compound, space group, system, functional, remark, result
TbAg2Si2, I4/mmm, "(112) face, outermost layer Si, subsurface TbAg2", r²SCAN, -, out-of-plane displacement of outer silicon atoms (positive away from the slab centre) 0.06 Å
AgCuHgSiSe4, I-4, "(101) face, outermost layer half a plane of Hg, subsurface Se, from the bulk band edges", r²SCAN, -, electron affinity χ 4.9 eV
LiAuF4, C2/c, Li vacancy, r²SCAN with HSE06 band edges, further charges may be stable, (0/−1) thermodynamic transition level above the valence band edge 1.67 eV; (0/−1) thermodynamic transition level below the conduction band edge 2.67 eV
AgCdAlTe3, Cm, "Si on Al's site, in the growth that favours it most", r²SCAN+rVV10 with HSE06 band edges, -, E_form at the VBM (q = +1) 0.23 eV; E_form at the VBM (q = 0) 1.01 eV; E_form at the VBM (q = -1) 2.14 eV